DFT-PBE gives orthorhombic Li<sub>2</sub>N<sub>3</sub>NaO<sub>6</sub> [#44] an average distance from Li to its 7 nearest neighbors of 2.355 Å. HSE06@PBE gives orthorhombic Al<sub>2</sub>InP<sub>3</sub> [#36] a calculated E<sub>gap</sub> of 2.5 eV. DFT-PBEsol gives the (100) tetragonal MgO<sub>5</sub>Zn<sub>4</sub> surface [#82] (3.6 Å film) a surface energy σ of 1.8 J/m^2. DFT-PBE predicts that a Si substitutional on Ga (Si<sub>Ga</sub>) in 3C-gallium phosphide (1 in 16) has a unit-cell parameter a of 5.496 Å, an average bond length at the dopant site (4 nearest neighbors) of 2.300 Å and a volume change per atom of -0.407 %. DFT-PBE predicts that a neutral Ge-on-Si antisite (next to 3 Ge, 2 Si and 5 W) in W2GeSi3 [Amm2] (36-atom cell) has an average nearest-neighbor outward relaxation at the defect site of 0.024 Å and a max. displacement of host atoms of 0.030 Å. DFT-PBEsol gives orthorhombic CaCdO<sub>8</sub>S<sub>2</sub> [#38] (remark: doubtful) a hole conductivity effective mass (directional harmonic mean) of 3.377 m0. PBE+D3(BJ) gives a Cl substitutional on S (Cl<sub>S</sub>) in trigonal MoSSe<sub>3</sub>Ta [#156] (1 in 4) a density of states within about 0.4 eV of the Fermi energy of 0.270 states/eV per atom. DFT-PBEsol gives the (110) surface of GdLi [Pm-3m] (5.2 Å film) a surface energy σ of 0.7 J/m^2. PET-OMat-S+D3(BJ) (machine-learned potential) gives an Ag substitutional on Mg (Ag<sub>Mg</sub>) in orthorhombic magnesium silicon nitride [#33] (1 in 8) a substitution energy E<sub>sub</sub> of 4.6 eV. DFT (LDA) gives monoclinic Se<sub>10</sub>Sn<sub>3</sub>Ti<sub>2</sub> [#12] a density of states within about 0.4 eV of the Fermi energy of 0.327 states/eV per atom. DFT-r2SCAN predicts that cubic SSe<sub>3</sub>Zn<sub>4</sub> [#215] (remark: doubtful: it includes the strain energy of another functional's geometry) has an E<sub>mix</sub> (ref. ZnS and ZnSe, both F-43m) of 7.299 meV/atom. optB86b-vdW gives a two-dimensional crystal of rhombohedral Ga<sub>2</sub>SeTe [#160] (1 layer) (remark: doubtful) an electron affinity χ of 4.0 eV. PBE+D3(BJ) predicts that a two-dimensional crystal of monoclinic In<sub>3</sub>SSe<sub>2</sub> [#8] (2 layers) has a cleaving energy of 0.3 J/m^2. DFT (LDA) gives monoclinic GaInO<sub>3</sub> [#8] a formation energy of -1.9 eV/atom. DFT-PBEsol predicts that a neutral C vacancy (V<sub>C</sub>) (next to 6 Zr) in rhombohedral C<sub>2</sub>HfZr [#166] (32-atom cell, from the pure elements) has an E<sub>form</sub> of 1.3 eV. DFT-PBE predicts that monoclinic MoTe<sub>4</sub>W [#11] has a density of states within about 0.4 eV of the Fermi energy of 0.333 states/eV per atom.